aluminum nitride, substitutional Mg on the Al site paired with substitutional Ge on the Al site (Mg_{Al}–Ge_{Al}), charge 0, atom: Mg with 4 N at 2.01 to 2.05 Å, part of the defect
functional: HSE06 ΔSCF on r²SCAN geometries
remark: such values missed their lab check, which had only other elements; the frozen core may make Mg's shifts 10 to 20% too large
core-level Mg 2p binding-energy shift (relative to Mg on Al's site at charge -1): 0.57 eV

a-In–Ga–Zn–O with cation ratio In:Ga:Zn = 1:3:6, O atom (bonded to 2 Ga and 2 Zn; 1.78 Å from the defect) at an O vacancy with one H 4.0 Å away (charge -1; as H on metal; the missing O was bonded to 2 Ga and 2 Zn; the metals nearest to the vacant site are Ga at 1.3 Å, Zn at 1.8 Å, Zn at 2.0 Å, Zn at 3.1 Å and Ga at 3.6 Å)
functional: HSE06 on r²SCAN geometries
remark: such values missed their lab check; a learned potential made the glass; metals trap two of the electrons, and in HSE06 such forms are almost never as stable as charge +1; includes a lasting rearrangement of the glass
quadrupole coupling C_Q of ¹⁷O: 2.78 MHz

InAlP2 in P-4m2, Ni on In's site
functional: r²SCAN
Bader charge of the Ni atom (defect charge -1): 0.50 e
Bader charge of the Ni atom (defect charge -2): 0.31 e

beta-silicon nitride, substitutional Se on the N site (Se_{N}), charge -2, spin 1/2, on the N site with 3 Si at a mean 1.74 Å, about C1 symmetry, nucleus: Si with 3 N at 1.79 to 1.86 Å, 1 Se at 2.36 Å and 1 Si at 2.45 Å, 2.99 Å from the atom with the most spin
functional: HSE
remark: this charge is never the stable one
net spin on the atom (in its Voronoi cell): 0.103 electrons
net s spin on the atom (in its PAW sphere): 0.014 electrons
net p spin on the atom (in its PAW sphere): 0.023 electrons
net d spin on the atom (in its PAW sphere): 0.012 electrons

bare (010)-oriented β-Ga2O3 surface, surface Ga atom (bonded to 3 O, and to Cl of the adsorbate; 0.1 Å below the adsorbate-free surface's top heavy atom) beside reacted Cl2 (split into Cl (on O) and Cl (on Ga)), surface coverage 0.73 nm⁻²
functional: HSE06 ΔSCF on r²SCAN+rVV10 geometries
remark: its lab check passed, but had no case like this; the surface is metastable, as it has a lower form; other products may be lower
core-level Ga 2p3/2 binding-energy shift (relative to the substrate's own line): 0.20 eV

cuprite (cuprous oxide), substitutional Zn on the Cu site paired with substitutional Na on the Cu site (Zn_{Cu}–Na_{Cu}), q = -1
functional: r²SCAN
remark: such values missed their lab check, which had only other elements
initial-state Cu 2p binding-energy shift from the perfect crystal (mean over 2 atoms 3.5 Å from the defect's centre): -0.49 eV
initial-state Cu 2p binding-energy shift from the perfect crystal (one atom 3.9 Å from the defect's centre): -0.61 eV

titanium aluminide in P4/mmm, tetragonal, (110) slab, CuAu-type (L1₀) slab, 16.9 Å thick, 1×1 lateral cell, relaxed, interlayer spacing at the cut 1.41 Å, Al and Ti terminations on opposite faces, topmost Ti atom of the Ti-terminated surface
functional: r²SCAN
remark: r2SCAN probably overstates the clean faces' magnetism
outward displacement from the bulk site: -0.12 Å
lateral displacement from the bulk site: 0.00 Å
Bader charge: 0.49 e
shortest Ti-Ti distance: 2.688 Å
atomic magnetic moment: 1.12 μB

surface-bound CH3NCH2 on silicon-terminated Mo5Si3(110)
functional: detailed balance with unit sticking on RPBE//rev-vdW-DF2
remark: the same calculation in rev-vdW-DF2 missed its lab check on binding energies
log10 of the desorption rate constant in s⁻¹ (200 °C): 6.8
log10 of the desorption rate constant in s⁻¹ (300 °C): 8.8
log10 of the desorption rate constant in s⁻¹ (400 °C): 10.2

(100)-oriented silicon with 10.2 × 10¹⁴ chlorine atoms/cm² added to its bare p(2×2) asymmetric-dimer surface, one impact of a neutral 25 eV H atom, normal incidence at 0 K, aimed 0.1 Å off the highest Si, the path missing an Cl 1.0 Å above the top by 1.85 Å and a top-level Si by 0.10 Å
functional: r²SCAN molecular dynamics
remark: the pseudopotentials make the closest collision's repulsion too low; one trajectory, not a mean
kinetic energy of the atoms that stay (at the run's end, after 77 fs): 1.27 eV
gain in potential energy (at the run's end, after 77 fs): 1.66 eV
energy carried off by the damping that stands for the surrounding solid (at the run's end, after 77 fs): 0.00 eV

m-hafnium oxide, missing O atom paired with substitutional Sc on the Hf site (v_{O}–Sc_{Hf}), charge +2, spin 1/2, on the O site with 3 Hf at a mean 2.08 Å, about C1 symmetry, nucleus: Sc with 6 O at 2.04 to 2.17 Å, part of the defect, 2.17 Å from the atom with the most spin
functional: DD-PBE0 on HSE06 geometries
net spin on the atom (in its Voronoi cell): -0.009 electrons

a single Fe adatom at an A step (with a square microfacet) of Ru(0001)
functional: transition-state theory on r²SCAN+rVV10 with PBEsol's prefactor
remark: this method missed its lab check on barriers; the slab's magnetism may be an artefact
rate per path of hopping along the step's foot (25 °C): 72 s⁻¹
rate per path of hopping along the step's foot (100 °C): 11000 s⁻¹
rate per path of hopping along the step's foot (250 °C): 3.7e+06 s⁻¹
rate per path of hopping along the step's foot (400 °C): 9.1e+07 s⁻¹

gaseous Mn2(C4H14NSi2)4 in the saturated vapor over solid Mn2(C4H14NSi2)4 (C4H14NSi2 has SMILES C[SiH](C)[N-][SiH](C)C), molecular crystal, SG P-1, 1 f.u./primitive cell
functional: PBE0-D4//rev-vdW-DF2
remark: the same calculation in rev-vdW-DF2 missed its lab check on differences between like compounds; melting and decomposition are ignored; this method overstates metal-organics' vapor pressures, on average over tenfold; the crystal's bond lengths may be wrong, to judge by measurements; a very soft mode may overstate the entropy and pressure
mole fraction (at the temperature where the vapor pressure is 1 Torr): 0.99

SiHCl3* → SiHCl2* + Cl* step on Si-terminated t-MoSi2(112) at a C6H6 precoverage of 1.8 nm⁻², A = 1.65 nm²
functional: RPBE//rev-vdW-DF2
remark: a lower path may have been missed; the saddle is mainly another motion than the bond's breaking; the reactant is unbound in this method, so this means little
activation barrier from the adsorbed reactant: 0.70 eV

one-monolayer-thick NbOI2 nanosheet adopting the NbOI2 structure type, ε_halogen-bridged = +4%, other axis fixed, relaxed from a polar start
functional: r²SCAN+rVV10
remark: this method missed its lab check
polar displacement of the metals along the metal-oxygen chain axis: 0.104 Å

Al(111) (clean surface), ordered monolayer of the carboxylic acid C13H26O2 (R-COOH → RCOO* + ½ H2, R = dodecyl)
functional: rev-vdW-DF2
remark: not checked against measurements; a thicker slab binds a little more weakly; a small difference, which magnifies errors
reaction energy per added molecule (on going from 3.63 to 4.15 per nm², negative if favourable): -2.7 eV
reaction energy per added molecule (on going from 4.15 to 4.84 per nm², negative if favourable): -2.5 eV

gas-phase ion-pair formation e⁻ + HfMe(NMe2) → HfMe⁻ + NMe2⁺ (rearranged) + e⁻
functional: B2GP-PLYP-D3(BJ)//ωB97X-D3(BJ)
remark: not checked against measurements; the spin-orbit correction may lower a closed shell slightly too much
thermochemical threshold energy at 0 K: 9.82 eV

the reaction Ir(cod)(Cp)* → Ir(cod)* + (Cp)* on Ir(211) precovered with 7.7 O per nm², 1.82 nm² cell, cod: 1,5-cyclooctadiene
functional: RPBE//rev-vdW-DF2
remark: any barrier to entering the layer is left out; DFT didn't follow the whole path
energy of the transition state relative to the gas-phase reactant: 1.01 eV

a-As2Se3, reaction As-Se + HF → As-F + H-Se of one molecule with one As-Se bond, reacted configuration for one typical 2.41 Å bond, starting first shell of attacked As: 3 Se, of departing Se: 2 As, starting angle at Se 94°
functional: r²SCAN+rVV10
remark: a learned potential made the glass
distance from the attacked As to the leaving Se: 4.35 Å
distance from the attacked As to the molecule's F: 1.81 Å
distance from the molecule's F to the transferred H: 2.23 Å
distance from the leaving Se to the transferred H: 1.47 Å

hydroxylated α-cristobalite SiO2(101) (4.9 OH/nm², single silanols), etch step (*NH)2(*O)SiF + HF(g) + H2O(g) → (*NH)2SiF2 + *OH + H2O(g) (HF breaking the Si-O back bond, with H2O as the proton's relay; NH in place of two of the site's O neighbours), in-plane cell area of 1.63 nm²
functional: rev-vdW-DF2//r²SCAN+rVV10
remark: r2SCAN+rVV10 missed its lab check on barriers; a lower path may exist
activation barrier (from the adsorbed state): 1.90 eV
transition-state energy (relative to the separated reactants): 0.65 eV
reverse barrier (from the adsorbed products): 1.40 eV

4H-SiC in P63mc, F on C's site next to a vacancy of C, on the quasi-cubic site of C and the quasi-cubic site of C, net spin 0 μB at charge +3 and 1 μB at charge +2, in a metastable form at charge +3
functional: HSE
transition level above valence band (+3/+2): 0.94 eV
transition level below conduction band (+3/+2): 2.20 eV

Ta2N in P-31m, S trapped at a vacancy of N, the lowest of the inequivalent N sites, S next to 6 Ta, including the vacancy's formation, S taken from H2S with release of H2, removed N referred to the pure element
functional: r²SCAN+rVV10 on rescaled r²SCAN geometries
remark: not checked against measurements
solution energy (without zero-point energy): 3.63 eV
solution energy (with zero-point energy from r2SCAN): 3.58 eV

am-Ta2O5 with a surface OH concentration of 4.7 per nm², surface O atom (bonded to H and Ta, and to Ta of the adsorbate; level with the adsorbate-free surface's top heavy atom) beside the adsorbed product of the step O-H* + Ta(NMe2)5 → O-Ta(NMe2)4* + HNMe2, surface coverage 0.79 nm⁻²
functional: HSE06 ΔSCF on r²SCAN+rVV10 geometries
remark: its lab check passed, but had no case like this; one small patch, and a learned potential made the glass; the surface is metastable, as it has a lower form; the product may have lower forms
core-level O 1s binding energy (from the vacuum level of the adsorbate-free surface, calibrated to one measured line): 536.69 eV
core-level O 1s binding-energy shift (relative to the substrate's own line): 1.38 eV

α-phase Ga2O3 (space group R-3c) with 3.12% of the Ga atoms replaced by Al (1.3×10²¹ cm⁻³), neutral dopants in a periodic supercell, undoped r2SCAN lattice parameters, without SOC
functional: LAK on r²SCAN geometries
remark: the same calculation in HSE06 missed its lab check
calculated change in the band gap on doping (between the host-like band edges): 0.027 eV

wurtzite GaN in P63mc, Mn on Ga's site next to a vacancy of N, net spin 3 μB at charge +2 and 4 μB at charge +1
functional: HSE06 + one-dimensional multiphonon theory
remark: such values missed their lab check badly, and real capture can be far faster
direct multiphonon capture cross-section at 300 K (hole capture at charge +1): 1.3e-18 cm²
direct multiphonon capture cross-section at 150 K (hole capture at charge +1): 3.2e-19 cm²
direct multiphonon capture cross-section at 450 K (hole capture at charge +1): 2.3e-18 cm²
direct multiphonon capture coefficient at 300 K (hole capture at charge +1): 1.3e-11 cm³/s
activation energy of the capture cross-section near 300 K (hole capture at charge +1): 0.04 eV

A-lanthanum oxide, substitutional K on the La site (K_{La})
functional: HSE
remark: this charge state isn't settled
distance from the K atom to its nearest neighbour, O (charge +2): 2.44 Å
displacement of the K atom from the lattice site (charge +2): 0.24 Å
distance from the K atom to its nearest neighbour, O (charge +1): 2.49 Å
displacement of the K atom from the lattice site (charge +1): 0.55 Å
distance from the K atom to its nearest neighbour, O (charge 0): 2.42 Å
displacement of the K atom from the lattice site (charge 0): 0.24 Å

reaction Ru(Me-amd)2(CO)2* → Ru(CH3NC(CH3)NCH2)(Me-amd)(CO)2* + H* on Al-terminated RuAl(100) precovered with 2.5 CH3 per nm², 1.61 nm² cell, Me-amd: N,N'-dimethylacetamidinate
functional: rev-vdW-DF2
remark: this method missed its lab check on clean surfaces' barriers; the barrier may be far too high, as the path may not begin at the reactant's lowest pose
activation barrier from the adsorbed reactant: 1.61 eV

layered hexagonal (held flat) AlN with In on 16.7% of the cation sites and Gd on 16.7% of the cation sites, stress-free, one quasi-random Al32In8Gd8N48 cell
functional: DFT-LDA
remark: not checked against measurements
energy relative to the wurtzite phase: 247.4 meV per formula unit

BAs (F-43m) with Cd on 6.25% of the B sites (2.3×10²¹ cm⁻³), periodic array of neutral dopants, at the undoped r2SCAN lattice, site symmetry -43m
functional: r²SCAN
remark: not checked against measurements
mean nearest-neighbor distance of Cd: 2.392 Å
displacement of Cd from the lattice site: 0.00 Å
mean nearest-neighbor distance of the replaced atom in the undoped host: 2.072 Å

reaction IrF* → Ir* + F* on Al/Ir-terminated IrAl(110) precovered with 15.6 Al per nm², A = 1.02 nm²
functional: harmonic transition-state theory on rev-vdW-DF2
remark: this method missed its lab check on clean surfaces' barriers; the surface itself rearranges; no saddle, as the path falls straight to the products
log10 of the backward rate constant in s⁻¹ (300 °C, per site at unit coverages): 3.9

antipolar orthorhombic (Pbca) ZrO2 with Se on 3.12% of the anion sites, Zr32O62Se2 supercell, zero stress
functional: r²SCAN
remark: not checked against measurements
shortest edge of the pseudocubic cell: 5.093 Å
middle edge of the pseudocubic cell: 5.130 Å
longest edge of the pseudocubic cell: 5.314 Å

gas-phase oxygen atom transfer reaction PtCl2(CO)2 + N2O → PtOCl2(CO)2 + N2
functional: r²SCAN-D4//ωB97X-D3(BJ)
remark: the same calculation in ωB97M-V missed its lab check on activation energies; a lower saddle may exist; strong spin-orbit coupling is left out; a far lower saddle may exist
activation enthalpy at 298 K (from separated reactants, triplet path): 282.3 kJ/mol

amorphous In-Ga-O with In:Ga = 1:5, O atom (bonded to 3 Ga at 1.82 to 1.96 Å) (the lower in coupling of 2 such), undefected host, quenched structure no. 5
functional: r²SCAN
remark: such values missed their lab check; a learned potential made the glass
quadrupole coupling C_Q of ¹⁷O: 4.18 MHz
field-gradient asymmetry η: 0.75